Relaxed structures from a DFT study of these cases:
- tricarbonyl(trimethylenemethane)ruthenium adsorbed on a full inhibitor layer of pentanenitrile (bound by BuCN → C5H8N* + ½ H2; 2.8 per nm²) on bare TiN(100)
- the reaction Ru(tmm)(CO)3 → Ru(tmm)(CO)2* + CO* (Ru(tmm)(CO)3 = tricarbonyl(trimethylenemethane)ruthenium) at a full inhibitor layer of pentanenitrile (bound by BuCN → C5H8N* + ½ H2; 2.8 per nm²) on bare TiN(100)
- the reaction [C5H8N]* + Ru(tmm)(CO)3 → [C5H8N]Ru(tmm)(CO)2* + CO (Ru(tmm)(CO)3 = tricarbonyl(trimethylenemethane)ruthenium) at a full inhibitor layer of pentanenitrile (bound by BuCN → C5H8N* + ½ H2; 2.8 per nm²) on bare TiN(100)
- tricarbonyl(trimethylenemethane)ruthenium adsorbed on a full inhibitor layer of pentanenitrile (bound by BuCN → C5H8N* + ½ H2; 2.8 per nm²), less one molecule per cell, on bare TiN(100)
- the reaction [C5H8N]* + Ru(tmm)(CO)3 → [C5H8N]Ru(tmm)(CO)2* + CO (Ru(tmm)(CO)3 = tricarbonyl(trimethylenemethane)ruthenium) at a full inhibitor layer of pentanenitrile (bound by BuCN → C5H8N* + ½ H2; 2.8 per nm²), less one molecule per cell, on bare TiN(100)

They can include metastable forms and reference structures, such as a clean host or a free molecule. Learned potentials proposed many of the starting structures, and made any amorphous part.

A slab (C32H46N85O3RuTi80), relaxed in r2SCAN+rVV10 with the first 80 atoms held:
247
Lattice="13.3585 0 0 0 13.3585 0 0 0 27.5" pbc="T T F"
N 0 0 6
N 6.679 0 6
Ti 4.676 0.668 6
Ti 11.355 0.668 6
N 2.672 1.336 6
N 9.351 1.336 6
Ti 0.668 2.004 6
Ti 7.347 2.004 6
N 5.343 2.672 6
N 12.023 2.672 6
Ti 3.34 3.34 6
Ti 10.019 3.34 6
N 1.336 4.008 6
N 8.015 4.008 6
Ti 6.011 4.676 6
Ti 12.691 4.676 6
N 4.008 5.343 6
N 10.687 5.343 6
Ti 2.004 6.011 6
Ti 8.683 6.011 6
N 0 6.679 6
N 6.679 6.679 6
Ti 4.676 7.347 6
Ti 11.355 7.347 6
N 2.672 8.015 6
N 9.351 8.015 6
Ti 0.668 8.683 6
Ti 7.347 8.683 6
N 5.343 9.351 6
N 12.023 9.351 6
Ti 3.34 10.019 6
Ti 10.019 10.019 6
N 1.336 10.687 6
N 8.015 10.687 6
Ti 6.011 11.355 6
Ti 12.691 11.355 6
N 4.008 12.023 6
N 10.687 12.023 6
Ti 2.004 12.691 6
Ti 8.683 12.691 6
Ti 0 0 8.112
Ti 6.679 0 8.112
N 4.676 0.668 8.112
N 11.355 0.668 8.112
Ti 2.672 1.336 8.112
Ti 9.351 1.336 8.112
N 0.668 2.004 8.112
N 7.347 2.004 8.112
Ti 5.343 2.672 8.112
Ti 12.023 2.672 8.112
N 3.34 3.34 8.112
N 10.019 3.34 8.112
Ti 1.336 4.008 8.112
Ti 8.015 4.008 8.112
N 6.011 4.676 8.112
N 12.691 4.676 8.112
Ti 4.008 5.343 8.112
Ti 10.687 5.343 8.112
N 2.004 6.011 8.112
N 8.683 6.011 8.112
Ti 0 6.679 8.112
Ti 6.679 6.679 8.112
N 4.676 7.347 8.112
N 11.355 7.347 8.112
Ti 2.672 8.015 8.112
Ti 9.351 8.015 8.112
N 0.668 8.683 8.112
N 7.347 8.683 8.112
Ti 5.343 9.351 8.112
Ti 12.023 9.351 8.112
N 3.34 10.019 8.112
N 10.019 10.019 8.112
Ti 1.336 10.687 8.112
Ti 8.015 10.687 8.112
N 6.011 11.355 8.112
N 12.691 11.355 8.112
Ti 4.008 12.023 8.112
Ti 10.687 12.023 8.112
N 2.004 12.691 8.112
N 8.683 12.691 8.112
N 13.353 0 10.247
Ti 11.34 0.647 10.229
Ti 4.674 0.688 10.24
N 9.347 1.329 10.246
Ti 0.686 2.018 10.228
Ti 7.346 1.986 10.232
N 5.342 2.668 10.249
N 12.021 2.667 10.228
Ti 3.329 3.323 10.236
Ti 10.005 3.323 10.215
N 1.338 4.007 10.243
N 8.01 4.004 10.233
Ti 6.001 4.646 10.222
Ti 12.705 4.672 10.221
N 4.008 5.342 10.241
N 10.69 5.347 10.234
Ti 1.999 5.989 10.227
Ti 8.683 6.017 10.222
N 0.005 6.685 10.239
N 6.681 6.678 10.236
Ti 4.692 7.366 10.218
Ti 11.368 7.369 10.224
N 2.671 8.011 10.241
N 9.354 8.024 10.244
Ti 0.664 8.71 10.221
Ti 7.344 8.709 10.218
Ti 3.342 10.024 10.228
Ti 10.026 10.04 10.25
N 1.338 10.693 10.245
Ti 6.026 11.349 10.242
Ti 1.992 12.689 10.244
N 2.67 1.329 10.256
N 5.342 9.357 10.251
N 12.021 9.355 10.264
N 8.022 10.69 10.253
Ti 12.689 11.34 10.25
N 4.01 12.028 10.251
N 10.685 12.021 10.266
Ti 8.675 12.691 10.25
N 6.674 13.354 10.263
Ti 12.009 2.691 12.212
Ti 8.015 4.017 12.224
Ti 4.01 5.349 12.229
Ti 10.687 5.352 12.222
Ti 0.004 6.671 12.234
Ti 6.687 6.677 12.225
Ti 2.679 8.01 12.225
Ti 9.364 8.011 12.241
Ti 13.35 0.017 12.28
N 4.652 0.664 12.321
N 11.361 0.692 12.292
N 0.638 2.01 12.301
N 7.362 2.021 12.318
N 3.351 3.358 12.333
N 10.02 3.354 12.331
N 6.017 4.683 12.344
N 0.695 8.657 12.299
N 7.363 8.653 12.293
N 3.34 10.009 12.349
N 6.002 11.363 12.328
N 12.687 11.368 12.338
Ti 4.001 12.018 12.257
N 8.662 12.689 12.335
Ti 2.676 1.323 12.361
Ti 9.354 1.357 12.362
Ti 5.335 2.684 12.372
Ti 1.323 4.018 12.367
N 12.678 4.679 12.365
N 2.01 6.018 12.371
N 8.686 6.011 12.387
N 4.676 7.331 12.363
N 11.358 7.334 12.367
Ti 5.323 9.326 12.365
Ti 12.029 9.326 12.389
N 10.024 10.007 12.364
Ti 1.349 10.697 12.369
Ti 8.008 10.676 12.385
Ti 10.683 12.002 12.384
N 2.001 12.691 12.362
Ti 6.679 13.349 12.377
H 11.482 2.533 14.521
N 5.554 9.35 14.534
N 6.492 0.191 14.568
O 13.201 0.246 14.582
N 2.513 1.526 14.566
N 12.386 9.302 14.584
H 4.043 11.465 14.61
N 10.539 12.284 14.566
C 10.118 0.015 14.731
C 6.038 1.268 14.735
C 1.958 2.557 14.717
H 7.33 3.793 14.653
H 9.364 3.987 14.688
H 5.164 5.194 14.727
C 0.041 9.887 14.739
C 6.603 9.869 14.706
C 7.875 10.399 14.729
C 1.198 10.649 14.709
C 9.679 1.327 14.753
C 5.558 2.564 14.765
C 1.337 3.789 14.756
H 0.867 6.558 14.837
H 0.93 11.691 14.845
H 11.67 4.959 14.906
H 8.817 8.466 14.935
H 0.271 3.698 14.978
H 2.937 5.225 15.034
H 7.453 6.203 14.958
H 9.928 9.838 15.004
H 4.533 2.617 15.126
H 2.957 9.43 15.15
H 7.905 11.435 15.073
H 8.675 1.422 15.167
C 10.664 2.382 15.253
C 6.488 3.626 15.342
C 8.946 9.492 15.326
C 10.003 3.721 15.534
C 2.446 10.323 15.522
C 3.428 11.494 15.527
H 2.885 12.445 15.513
C 2.03 4.893 15.554
C 5.795 4.957 15.592
C 13.145 0.163 15.732
C 11.006 4.837 15.77
C 1.132 6.094 15.8
C 6.777 6.097 15.819
H 10.517 5.796 15.95
H 6.267 7.051 15.964
H 11.189 2.06 16.16
H 0.19 5.761 16.244
H 6.956 3.291 16.277
H 2.743 7.461 16.294
H 9.34 3.615 16.398
H 5.116 4.861 16.446
H 2.369 4.517 16.531
H 11.643 4.62 16.632
H 2.175 10.111 16.563
H 7.412 5.911 16.69
C 1.788 7.123 16.704
C 4.375 11.454 16.719
H 5.127 12.242 16.654
H 1.151 7.998 16.839
H 4.891 10.495 16.773
C 8.913 9.442 16.853
H 10.947 8.718 17.037
H 9.721 7.456 17.14
H 2.362 1.062 17.162
H 0.558 2.767 17.211
H 7.909 9.157 17.19
H 9.088 10.457 17.225
C 9.952 8.486 17.422
Ru 13.089 0.068 17.623
H 3.816 11.583 17.649
H 1.986 6.696 17.691
C 11.183 0.091 17.828
C 13.234 11.522 17.796
O 10.052 0.131 17.988
C 1.883 0.588 18.011
C 0.117 2.236 18.046
O 13.314 10.394 17.961
H 9.985 8.528 18.513
H 2.437 13.151 18.493
H 12.658 2.732 18.554
C 0.927 1.316 18.783
C 0.222 0.544 19.76
H 12.766 1.007 20.303
H 0.749 13.108 20.274

A slab (C32H46N85O3RuTi80), relaxed in r2SCAN+rVV10 with the first 80 atoms held:
247
Lattice="13.3585 0 0 0 13.3585 0 0 0 27.5" pbc="T T F"
N 0 0 6
N 6.679 0 6
Ti 4.676 0.668 6
Ti 11.355 0.668 6
N 2.672 1.336 6
N 9.351 1.336 6
Ti 0.668 2.004 6
Ti 7.347 2.004 6
N 5.343 2.672 6
N 12.023 2.672 6
Ti 3.34 3.34 6
Ti 10.019 3.34 6
N 1.336 4.008 6
N 8.015 4.008 6
Ti 6.011 4.676 6
Ti 12.691 4.676 6
N 4.008 5.343 6
N 10.687 5.343 6
Ti 2.004 6.011 6
Ti 8.683 6.011 6
N 0 6.679 6
N 6.679 6.679 6
Ti 4.676 7.347 6
Ti 11.355 7.347 6
N 2.672 8.015 6
N 9.351 8.015 6
Ti 0.668 8.683 6
Ti 7.347 8.683 6
N 5.343 9.351 6
N 12.023 9.351 6
Ti 3.34 10.019 6
Ti 10.019 10.019 6
N 1.336 10.687 6
N 8.015 10.687 6
Ti 6.011 11.355 6
Ti 12.691 11.355 6
N 4.008 12.023 6
N 10.687 12.023 6
Ti 2.004 12.691 6
Ti 8.683 12.691 6
Ti 0 0 8.112
Ti 6.679 0 8.112
N 4.676 0.668 8.112
N 11.355 0.668 8.112
Ti 2.672 1.336 8.112
Ti 9.351 1.336 8.112
N 0.668 2.004 8.112
N 7.347 2.004 8.112
Ti 5.343 2.672 8.112
Ti 12.023 2.672 8.112
N 3.34 3.34 8.112
N 10.019 3.34 8.112
Ti 1.336 4.008 8.112
Ti 8.015 4.008 8.112
N 6.011 4.676 8.112
N 12.691 4.676 8.112
Ti 4.008 5.343 8.112
Ti 10.687 5.343 8.112
N 2.004 6.011 8.112
N 8.683 6.011 8.112
Ti 0 6.679 8.112
Ti 6.679 6.679 8.112
N 4.676 7.347 8.112
N 11.355 7.347 8.112
Ti 2.672 8.015 8.112
Ti 9.351 8.015 8.112
N 0.668 8.683 8.112
N 7.347 8.683 8.112
Ti 5.343 9.351 8.112
Ti 12.023 9.351 8.112
N 3.34 10.019 8.112
N 10.019 10.019 8.112
Ti 1.336 10.687 8.112
Ti 8.015 10.687 8.112
N 6.011 11.355 8.112
N 12.691 11.355 8.112
Ti 4.008 12.023 8.112
Ti 10.687 12.023 8.112
N 2.004 12.691 8.112
N 8.683 12.691 8.112
Ti 11.356 0.642 10.243
Ti 4.671 0.679 10.25
N 9.35 1.33 10.243
Ti 7.345 1.989 10.226
N 5.34 2.668 10.241
N 12.022 2.665 10.239
Ti 3.327 3.326 10.241
Ti 10.006 3.321 10.22
N 1.337 4.003 10.245
N 8.013 4.006 10.232
Ti 6.002 4.65 10.216
Ti 12.708 4.672 10.22
N 4.006 5.344 10.24
N 10.69 5.343 10.237
Ti 1.997 5.992 10.228
Ti 8.683 6.018 10.22
N 0.003 6.684 10.23
N 6.68 6.68 10.235
Ti 4.687 7.367 10.222
Ti 11.366 7.364 10.222
N 2.671 8.014 10.241
N 9.353 8.024 10.24
Ti 0.663 8.706 10.221
Ti 7.343 8.711 10.217
Ti 3.345 10.032 10.233
Ti 10.026 10.04 10.241
Ti 6.021 11.352 10.242
Ti 8.677 12.695 10.246
N -0.001 13.357 10.216
N 2.67 1.328 10.275
Ti 0.681 1.999 10.251
N 5.342 9.358 10.25
N 12.02 9.356 10.257
N 1.338 10.691 10.253
N 8.021 10.692 10.251
Ti 12.696 11.356 10.258
N 4.006 12.029 10.257
N 10.687 12.022 10.266
Ti 1.987 12.689 10.269
N 6.674 13.355 10.259
Ti 12.007 2.69 12.221
Ti 8.02 4.02 12.225
Ti 4.007 5.348 12.229
Ti 10.684 5.349 12.224
Ti 0.002 6.67 12.231
Ti 6.684 6.678 12.224
Ti 2.685 8.01 12.235
Ti 9.36 8.009 12.24
Ti 0.009 0.001 12.318
N 4.656 0.675 12.323
N 11.345 0.693 12.298
N 0.655 2.022 12.328
N 7.366 2.024 12.296
N 6.019 4.688 12.33
N 0.684 8.652 12.289
N 7.361 8.656 12.291
N 3.342 10.005 12.336
N 12.685 11.348 12.332
N 6.013 11.363 12.314
Ti 3.997 12.018 12.318
N 8.66 12.688 12.327
Ti 2.676 1.352 12.359
Ti 9.358 1.36 12.376
Ti 5.343 2.694 12.356
N 3.347 3.357 12.362
N 10.02 3.355 12.364
Ti 1.321 4.009 12.367
N 12.673 4.679 12.351
N 2.012 6.016 12.361
N 8.684 6.014 12.384
N 4.677 7.332 12.366
N 11.353 7.332 12.361
Ti 5.33 9.33 12.363
Ti 12.007 9.336 12.379
N 10.019 10.009 12.352
Ti 1.339 10.667 12.382
Ti 8.015 10.678 12.381
Ti 10.684 12.006 12.387
N 2.012 12.682 12.38
Ti 6.681 13.348 12.365
C 13.141 0.323 14.437
H 0.599 6.638 14.388
N 5.551 9.384 14.534
N 6.509 0.226 14.556
H 7.394 3.905 14.612
N 12.249 9.354 14.56
O 4.048 11.983 14.559
N 10.539 12.262 14.554
C 9.521 1.244 14.733
C 6.08 1.317 14.69
C 5.631 2.624 14.675
H 5.121 5.192 14.686
C 13.309 9.845 14.724
C 6.602 9.895 14.708
C 1.246 10.331 14.706
C 7.888 10.394 14.718
C 10.065 13.329 14.727
H 0.047 3.581 14.846
C 1.108 3.837 14.789
H 2.157 8.377 14.784
H 8.851 8.459 14.762
N 2.483 1.686 14.875
C 1.862 2.7 14.902
H 7.368 6.326 14.909
H 3.29 9.709 14.92
H 8.475 1.2 15.032
H 11.286 2.475 15.039
H 4.597 2.692 15.005
H 11.995 5.109 15.092
H 9.924 9.828 15.066
H 1.333 11.347 15.089
H 7.957 11.418 15.087
C 2.307 9.373 15.24
H 9.763 3.291 15.302
C 6.536 3.692 15.278
H 2.47 5.424 15.328
C 8.931 9.435 15.281
C 0.48 6.235 15.406
O 12.899 0.714 15.476
C 10.283 2.34 15.467
C 5.78 4.989 15.541
H 11.772 6.818 15.495
C 3.7 12.628 15.467
C 1.464 5.082 15.595
C 12.379 5.934 15.699
C 6.695 6.181 15.766
H 6.131 7.103 15.909
H 0.798 7.062 16.046
H 6.998 3.354 16.216
H 5.119 4.852 16.404
H 7.336 6.03 16.639
Ru 2.951 0.423 16.711
H 1.491 4.844 16.667
H 12.245 5.663 16.747
H 3.191 7.223 16.781
H 9.707 7.213 16.79
C 2.313 9.21 16.759
C 8.792 9.177 16.78
H 4.361 8.535 16.897
C 10.408 2.067 16.966
H 7.779 8.819 16.996
H 10.875 1.087 17.105
H 10.836 8.535 17.082
H 1.317 8.916 17.109
C 1.377 12.819 17.051
H 4.67 2.702 17.188
C 3.368 8.211 17.217
H 2.512 10.189 17.208
H 12.22 3.198 17.315
C 9.824 8.181 17.288
H 8.902 10.132 17.303
H 9.399 1.985 17.386
H 5.645 1.162 17.461
C 4.689 1.669 17.511
O 0.501 12.214 17.491
H 10.736 4.112 17.608
C 11.201 3.129 17.709
H 2.394 2.906 18.044
H 3.374 8.1 18.303
C 2.442 1.872 18.367
H 9.73 8.015 18.363
C 3.722 1.248 18.461
H 4.617 12.633 18.629
C 3.683 13.182 18.666
H 11.272 2.901 18.774
H 1.643 1.537 19.017
H 2.924 12.77 19.32

A slab (C32H46N85O3RuTi80), relaxed in r2SCAN+rVV10 with the first 80 atoms held:
247
Lattice="13.3585 0 0 0 13.3585 0 0 0 27.5" pbc="T T F"
N 0 0 6
N 6.679 0 6
Ti 4.676 0.668 6
Ti 11.355 0.668 6
N 2.672 1.336 6
N 9.351 1.336 6
Ti 0.668 2.004 6
Ti 7.347 2.004 6
N 5.343 2.672 6
N 12.023 2.672 6
Ti 3.34 3.34 6
Ti 10.019 3.34 6
N 1.336 4.008 6
N 8.015 4.008 6
Ti 6.011 4.676 6
Ti 12.691 4.676 6
N 4.008 5.343 6
N 10.687 5.343 6
Ti 2.004 6.011 6
Ti 8.683 6.011 6
N 0 6.679 6
N 6.679 6.679 6
Ti 4.676 7.347 6
Ti 11.355 7.347 6
N 2.672 8.015 6
N 9.351 8.015 6
Ti 0.668 8.683 6
Ti 7.347 8.683 6
N 5.343 9.351 6
N 12.023 9.351 6
Ti 3.34 10.019 6
Ti 10.019 10.019 6
N 1.336 10.687 6
N 8.015 10.687 6
Ti 6.011 11.355 6
Ti 12.691 11.355 6
N 4.008 12.023 6
N 10.687 12.023 6
Ti 2.004 12.691 6
Ti 8.683 12.691 6
Ti 0 0 8.112
Ti 6.679 0 8.112
N 4.676 0.668 8.112
N 11.355 0.668 8.112
Ti 2.672 1.336 8.112
Ti 9.351 1.336 8.112
N 0.668 2.004 8.112
N 7.347 2.004 8.112
Ti 5.343 2.672 8.112
Ti 12.023 2.672 8.112
N 3.34 3.34 8.112
N 10.019 3.34 8.112
Ti 1.336 4.008 8.112
Ti 8.015 4.008 8.112
N 6.011 4.676 8.112
N 12.691 4.676 8.112
Ti 4.008 5.343 8.112
Ti 10.687 5.343 8.112
N 2.004 6.011 8.112
N 8.683 6.011 8.112
Ti 0 6.679 8.112
Ti 6.679 6.679 8.112
N 4.676 7.347 8.112
N 11.355 7.347 8.112
Ti 2.672 8.015 8.112
Ti 9.351 8.015 8.112
N 0.668 8.683 8.112
N 7.347 8.683 8.112
Ti 5.343 9.351 8.112
Ti 12.023 9.351 8.112
N 3.34 10.019 8.112
N 10.019 10.019 8.112
Ti 1.336 10.687 8.112
Ti 8.015 10.687 8.112
N 6.011 11.355 8.112
N 12.691 11.355 8.112
Ti 4.008 12.023 8.112
Ti 10.687 12.023 8.112
N 2.004 12.691 8.112
N 8.683 12.691 8.112
Ti 11.359 0.642 10.245
Ti 4.675 0.692 10.24
N 9.351 1.33 10.244
Ti 0.682 1.999 10.249
Ti 7.345 1.989 10.228
N 5.341 2.67 10.245
N 12.022 2.665 10.24
Ti 3.325 3.323 10.242
Ti 10.005 3.32 10.22
N 1.337 4.004 10.243
N 8.012 4.006 10.234
Ti 6.002 4.646 10.219
Ti 12.708 4.671 10.222
N 4.007 5.343 10.242
N 10.69 5.344 10.239
Ti 1.998 5.994 10.227
Ti 8.682 6.019 10.222
N 0.004 6.684 10.232
N 6.68 6.678 10.236
Ti 4.691 7.367 10.222
Ti 11.368 7.365 10.224
N 2.671 8.012 10.24
N 9.353 8.024 10.242
Ti 0.663 8.707 10.223
Ti 7.343 8.708 10.217
N 5.342 9.358 10.248
Ti 3.34 10.021 10.224
Ti 10.024 10.04 10.244
Ti 6.031 11.348 10.233
Ti 8.676 12.697 10.246
N 13.355 13.357 10.216
N 2.67 1.328 10.275
N 12.02 9.356 10.26
N 1.338 10.692 10.252
N 8.023 10.691 10.251
Ti 12.695 11.353 10.258
N 4.006 12.03 10.254
N 10.686 12.022 10.267
Ti 1.976 12.696 10.26
N 6.674 13.355 10.259
Ti 12.005 2.692 12.223
Ti 8.019 4.019 12.228
Ti 4.008 5.35 12.229
Ti 10.685 5.349 12.225
Ti 0.004 6.668 12.234
Ti 6.685 6.679 12.228
Ti 2.685 8.014 12.234
Ti 9.363 8.01 12.242
Ti 4.001 12.024 12.245
Ti 0.008 0.002 12.318
N 4.653 0.667 12.325
N 11.344 0.693 12.298
N 0.653 2.02 12.321
N 7.364 2.022 12.3
N 6.019 4.687 12.333
N 0.688 8.654 12.293
N 7.362 8.656 12.287
N 3.345 10.016 12.338
N 12.686 11.35 12.331
N 6.003 11.368 12.318
N 8.658 12.686 12.327
Ti 2.678 1.338 12.38
Ti 9.356 1.357 12.378
Ti 5.338 2.691 12.367
N 3.349 3.355 12.36
N 10.018 3.354 12.363
Ti 1.325 4.002 12.363
N 12.674 4.678 12.359
N 2.015 6.015 12.351
N 8.686 6.013 12.381
N 4.676 7.333 12.365
N 11.356 7.333 12.365
Ti 5.324 9.333 12.364
Ti 12.013 9.336 12.386
N 10.021 10.009 12.354
Ti 1.347 10.678 12.384
Ti 8.011 10.68 12.384
Ti 10.683 12.004 12.389
N 2.02 12.68 12.384
Ti 6.676 13.345 12.371
C 13.143 0.299 14.447
H 0.684 6.635 14.379
N 6.489 0.207 14.543
N 5.544 9.378 14.513
H 7.4 3.868 14.605
N 12.282 9.361 14.562
N 10.533 12.258 14.552
C 9.521 1.243 14.733
C 6.073 1.299 14.706
C 5.626 2.606 14.711
H 5.085 5.14 14.708
H 7.334 6.309 14.726
H 8.848 8.451 14.747
C 6.595 9.883 14.698
C 13.335 9.868 14.73
C 1.256 10.395 14.713
C 7.879 10.386 14.719
C 10.06 13.325 14.726
N 2.468 1.611 14.785
C 1.901 2.658 14.841
C 1.192 3.829 14.77
H 2.328 8.518 14.751
H 0.126 3.619 14.885
H 8.477 1.207 15.041
H 11.304 2.454 15.015
H 3.33 9.931 14.992
H 4.605 2.668 15.082
H 9.919 9.822 15.058
H 1.307 11.422 15.076
H 7.938 11.403 15.107
H 12.131 5.153 15.247
H 2.623 5.406 15.156
H 9.792 3.293 15.272
C 6.547 3.68 15.286
C 8.928 9.425 15.272
C 2.365 9.502 15.258
C 10.3 2.338 15.45
C 0.658 6.242 15.408
O 12.904 0.659 15.497
C 5.802 4.99 15.526
C 1.642 5.079 15.52
C 6.71 6.203 15.627
H 11.977 6.854 15.698
C 12.586 5.959 15.831
H 6.141 7.124 15.758
H 1.043 7.069 16.009
H 7.017 3.358 16.225
O 4.767 11.777 16.328
H 5.204 4.901 16.437
C 4.045 12.672 16.402
H 7.41 6.112 16.463
H 1.773 4.866 16.589
H 3.348 7.34 16.691
H 9.746 7.209 16.754
C 8.794 9.156 16.769
C 2.333 9.261 16.765
Ru 2.792 0.639 16.877
H 12.543 5.67 16.883
C 10.429 2.09 16.952
H 4.415 8.717 16.954
H 7.786 8.785 16.986
H 10.892 1.112 17.108
H 3.918 3.272 17.09
H 10.848 8.549 17.068
H 1.346 8.889 17.065
C 1.384 12.792 17.127
C 3.435 8.304 17.203
H 12.25 3.213 17.266
C 9.842 8.172 17.266
H 8.892 10.109 17.299
H 2.457 10.22 17.274
H 9.422 2.024 17.378
H 10.778 4.15 17.539
O 0.546 12.114 17.539
C 4.085 2.342 17.623
H 1.508 3.115 17.615
C 11.233 3.164 17.665
H 5.117 2.085 17.829
C 1.718 2.182 18.124
H 9.75 7.989 18.338
H 3.402 8.117 18.278
C 3.061 1.888 18.503
H 0.906 1.773 18.713
H 11.306 2.965 18.736
C 3.256 0.546 18.985
H 4.266 0.215 19.197
H 2.482 0.096 19.597
